formula  symmetry  system  theory  result
LaTi₂NbO₇  Cmcm, no. 63  in the LaY₂NbO₇ lattice  optB88-vdW  highest spin magnetic moment among all atomic sites 0.608 Bohr magnetons
CoPdNi2Ge4  Pm  -  DFT-LDA  V/N 13 Å3/atom